Compound  Space group  System  Theory  Result
ruthenium monoboride (RuB)  Immm  (010)-oriented surface, 12.3 Å slab  r2SCAN  mean NN distance 1.945 Å; film thickness t from the outermost nuclear positions 11.41 Å; minimum nearest-neighbour distance 1.724 Å
RhTeCl  C2/m  sheet, 1 ML  r2SCAN+D3(BJ)  mean NN distance 2.525 Å; thickness t measured between outermost atomic centres 2.762 Å; a 3.655 Å; unit-cell parameter b 6.598 Å